Compound	Symmetry	System	Method	Remark	net spin moment [μB per atom]
Co1 F6 Na1	No. 148	at the lattice parameters of NaIrF₆	LDA+U	-	0.45
Cs1 F6 Os1	No. 166	at the lattice parameters of FrOsF₆	MS-B86bl	-	0.38
Fe1 Ni5	No. 123	-	r2SCAN-L	-	0.98
F6 Li1 Os1	No. 148	-	r2SCAN+SOC	-	0.36
Au2 Ti1	No. 139	+2.4% biaxial strain in (100), no Poisson relaxation	r2SCAN	-	0.21
Ba2 La1 O6 Ru1	No. 148	+2% uniaxial deformation along [0001], cell otherwise fixed	PBEsol	not the ground state	0.30
Au2 Ni3 Y1	No. 191	at the lattice parameters of YNi₃Cu₂	r2SCAN	-	0.08
RuCoPbO6	P312	at 8 GPa	r2SCAN	-	0.33
Cu1 F6 Pt1	No. 148	uniaxial strain ε = +1% along [0001]	MS1	-	0.12
In1 Mn1 N1 O1	No. 26	-	HSE06	not the ground state	1.25
L21 TaCo₂Ga	-	-3.6% biaxial strain in (001), no Poisson relaxation	LDA	-	0.23
wolframite-type NiMoO4	P2/c	+2.4% uniaxial strain along [100], other dimensions held	r2SCAN+rVV10	not the ground state	0.33